Calculated properties

BaCuScTe3 (Cmcm) | r2SCAN meta-GGA | mean atomic volume 30 Å3/atom
potassium germanium chloride (KGeCl3) (P21/m) | r2SCAN meta-GGA | mean atomic volume 29 Å3/atom